Ce3Bi2S (P-3m1), (10-11) surface by r²SCAN -> surface energy γ 0.8 J m⁻²
Sr3Bi4 (Cmcm), (114) surface by r²SCAN -> surface energy γ 0.4 J m⁻²